clean InP(110), reaction As4(g) → As4* (adsorption of a growth species), 1.47 nm² cell by r²SCAN+rVV10 => shortest bond from the adsorbed As to the surface's P 2.72 Å, shortest bond from the adsorbed As to the surface's In 2.99 Å